First-principles data

Within HSE06, Ca2 N3 W1 [P-1] is found to have an electronic permittivity of 5.65, a refractive index of 2.38, a birefringence of 0.298, a reflectance below the gap of 0.166 and an electronic polarisability of 13.3 Å³ per formula unit. Within r2SCAN, Ba2 Cu2 O3 [C2/m] (remark: without LO-TO splitting) is found to have a highest zone-center phonon of 765 cm-1. Within r2SCAN, La4 O4 S3 [Amm2] (T = 600 K) is found to have a median free path (heat carriers) of 17 nm, a median speed (heat carriers) of 2.5 km/s and a median lifetime (heat carriers) of 6.8 ps. Within r2SCAN, In1 La3 S6 [P21212] is found to have a vibrational free energy (50 K) of 32 meV/atom, a vibrational free energy (100 K) of 28 meV/atom, a vibrational free energy (200 K) of 9 meV/atom, a vibrational free energy (298 K) of -20 meV/atom, a vibrational free energy (600 K) of -153 meV/atom and a vibrational free energy (1000 K) of -388 meV/atom. α-Rh2O3 (T = 300 K) was studied in r2SCAN, where its lattice thermal conductivity (a) equals 66 W/(m K), its lattice thermal conductivity (b) equals 66 W/(m K) and its lattice thermal conductivity (c) equals 67 W/(m K). Within HSE06 + SOC, free holes in erniggliite (Tl2SnAs2S6) is found to have a highest power factor over relaxation time (300 K) of 38 ×10¹⁰ W/(m K² s), a highest power factor over relaxation time (600 K) of 66 ×10¹⁰ W/(m K² s) and a highest power factor over relaxation time (900 K) of 78 ×10¹⁰ W/(m K² s). Conduction electrons in Ca1 Mg1 Si1 [Pnma] was studied in r2SCAN + SOC (remark: The undoped crystal's own electrons and holes change the coefficient by 10 μV/K or more up to 10¹⁸ per cm³ at 300 K, up to 10²⁰ at 600 K and up to 10²⁰ at 900 K, and the second set's often at heavier doping and lower temperature too. Those values hang on the gap, and on giving electrons and holes the same relaxation time. r2SCAN usually makes a gap too narrow. HSE06 gives these bands a gap of 0.29 eV), where its highest power factor over relaxation time (300 K) equals 15 ×10¹⁰ W/(m K² s), its highest power factor over relaxation time (600 K) equals 41 ×10¹⁰ W/(m K² s) and its highest power factor over relaxation time (900 K) equals 69 ×10¹⁰ W/(m K² s). Ca1 Ge2 Rh2 [I4/mmm] was studied in r2SCAN + SOC (remark: The undoped crystal's own electrons and holes change the coefficient by 10 μV/K or more up to 10²¹ per cm³ at 300 K, up to 10²¹ at 600 K and up to 10²¹ at 900 K, and the second set's often at heavier doping and lower temperature too. Those values hang on the overlap, and on giving electrons and holes the same relaxation time. HSE06 gives these bands no gap), where its undoped conductivity over relaxation time (300 K) equals 390 ×10¹⁸ per Ω m s, its undoped conductivity over relaxation time (600 K) equals 390 ×10¹⁸ per Ω m s and its undoped conductivity over relaxation time (900 K) equals 390 ×10¹⁸ per Ω m s.